hexagonal Fe$_3$Sn, tungsten-on-tin substitution, 1 of 6 replaced
functional: HSE06
density of states within about 0.4 eV of the Fermi level: 0.387 states/eV per atom
spin polarisation near the Fermi level: -28.97 %
net spin moment of the cell: 52.01 μB
largest spin moment on one atom: 3.147 μB

güggenite (MgCu$_2$O$_3$), fluorine-on-oxygen substitution (5-fold site), doped with 16.7% fluorine
functional: LDA
density of states within about 0.4 eV of the Fermi level: 0.444 states/eV per atom

LaNiAl (P2$_1$/c)
functional: r2SCAN
density of states within about 0.4 eV of the Fermi level: 0.520 states/eV per atom

pyrite-type FeTe$_2$
functional: PBEsol
density of states within about 0.4 eV of the Fermi level: 0.977 states/eV per atom